We ran ωB97M-V//r2SCAN+rVV10 on MeCpH adsorbed on α-cristobalite SiO2(101) with 4.9 single silanols per nm² (intact molecule, surface coverage 0.61 nm^-2) (remark: the same calculation in r2SCAN+rVV10 missed its lab check) and found that its adsorption energy (negative if bound) is -0.65 eV.